Computed values

Task: estimate the DD-RSH-CAM result for an interstitial F atom in stibnite Sb₂S₃ (Pnma) (remark: the guest may have taken a host atom's site).
Answer: F–Sb nearest-neighbour bond length for charge +5 1.93 Å